1. gas-phase reaction Al(CH3CH(CH2)CH3)2(N(CH3)2) → Al(CH3CH(CH2)CH3)(N(CH3)2) + CH3CH(CH2)CH3: a collision-limit estimate on ωB97M(2)//PBE0-D3(BJ) with Lindemann falloff (remark: not checked against measurements) log10 of an upper bound on the rate constant in s⁻¹ (300 °C, in 100 Pa of N2) -10.2
2. gas-phase reaction Al(N(CH3)2)2(EtCp) → Al(N(CH3)2)2 + EtCp: a collision-limit estimate on r2SCAN-D4//PBE0-D3(BJ) with Lindemann falloff (remark: not checked against measurements) log10 of an upper bound on the rate constant in s⁻¹ (300 °C, in 100 Pa of N2) -5.6
3. gas-phase reaction Si2Cl6 → SiCl2SiCl3 + Cl: a collision-limit estimate on r2SCAN-D4//PBE0-D3(BJ) with Lindemann falloff (remark: not checked against measurements) log10 of an upper bound on the rate constant in s⁻¹ (300 °C, in 100 Pa of N2) -21.6
4. the gas-phase reaction CH2CHC(O)CHCHCCH → CH2CHCO + CHCHCCH: a collision-limit estimate on r2SCAN-D4//PBE0-D3(BJ) with Lindemann falloff (remark: not checked against measurements) log10 of an upper bound on the rate constant in s⁻¹ (300 °C, in 100 Pa of N2) -13.0
5. the gas-phase reaction Al(CH3O)Cl2 → AlCl2 + CH3O: a collision-limit estimate on r2SCAN-D4//PBE0-D3(BJ) with Lindemann falloff (remark: not checked against measurements) log10 of an upper bound on the rate constant in s⁻¹ (300 °C, in 100 Pa of N2) -21.6
6. gas-phase reaction PhEt → cyclo[C(CHCH3)CHCHCHCHCH] + H, PhEt: ethylbenzene: a collision-limit estimate on PBE0-D3(BJ) with Lindemann falloff (remark: not checked against measurements) log10 of an upper bound on the rate constant in s⁻¹ (300 °C, in 100 Pa of N2) -14.6
7. gas-phase reaction CH3CH2NHCH3 → CH3CH2NH + CH3: a collision-limit estimate on ωB97M-V//PBE0-D3(BJ) with Lindemann falloff (remark: not checked against measurements) log10 of an upper bound on the rate constant in s⁻¹ (300 °C, in 100 Pa of N2) -12.3
8. gas-phase reaction SiH3N(CH3)2 → SiH2N(CH3)2 + H: a collision-limit estimate on ωB97M(2)//PBE0-D3(BJ) with Lindemann falloff (remark: not checked against measurements) log10 of an upper bound on the rate constant in s⁻¹ (300 °C, in 100 Pa of N2) -17.4
9. gas-phase reaction ZrCp2Cl2 → ZrCp2Cl + Cl: a collision-limit estimate on r2SCAN-D4//PBE0-D3(BJ) with Lindemann falloff (remark: not checked against measurements) log10 of an upper bound on the rate constant in s⁻¹ (300 °C, in 100 Pa of N2) -21.5
10. gas-phase reaction Rh(CH2CHCH2)(CO)2 → Rh(CH2CHCH2)(CO) + CO: a collision-limit estimate on PBE0-D3(BJ) with Lindemann falloff (remark: not checked against measurements) log10 of an upper bound on the rate constant in s⁻¹ (300 °C, in 100 Pa of N2) 0.0
11. the gas-phase reaction SiCl3F → SiCl2F + Cl: a collision-limit estimate on ωB97M-V//PBE0-D3(BJ) with Lindemann falloff (remark: not checked against measurements) log10 of an upper bound on the rate constant in s⁻¹ (300 °C, in 100 Pa of N2) -26.5
12. gas-phase reaction MoO2(acac)2 → MoO(acac)2 + O, acac: acetylacetonate: a collision-limit estimate on PBE0-D3(BJ) with Lindemann falloff (remark: not checked against measurements; a ground state's spin is unsure; the products need a change of spin) log10 of an upper bound on the rate constant in s⁻¹ (300 °C, in 100 Pa of N2) -29.1
13. gas-phase reaction CoF2 → CoF + F: a collision-limit estimate on ωB97M-V//PBE0-D3(BJ) with Lindemann falloff (remark: not checked against measurements; spin-contaminated) log10 of an upper bound on the rate constant in s⁻¹ (300 °C, in 100 Pa of N2) -35.7
14. gas-phase reaction Al(C2H5)2(acac) → Al(C2H5)2 + acac, acac: acetylacetonate: a collision-limit estimate on ωB97M(2)//PBE0-D3(BJ) with Lindemann falloff (remark: not checked against measurements) log10 of an upper bound on the rate constant in s⁻¹ (300 °C, in 100 Pa of N2) -31.1
15. gas-phase reaction ScCl3 → ScCl2 + Cl: a collision-limit estimate on ωB97M-V//PBE0-D3(BJ) with Lindemann falloff (remark: not checked against measurements) log10 of an upper bound on the rate constant in s⁻¹ (300 °C, in 100 Pa of N2) -30.4
16. gas-phase reaction Zr(CH3O)(MeCp)2(CH3) → Zr(CH3O)(MeCp)(CH3) + MeCp: a collision-limit estimate on ωB97M(2)//PBE0-D3(BJ) with Lindemann falloff (remark: not checked against measurements) log10 of an upper bound on the rate constant in s⁻¹ (300 °C, in 100 Pa of N2) -14.3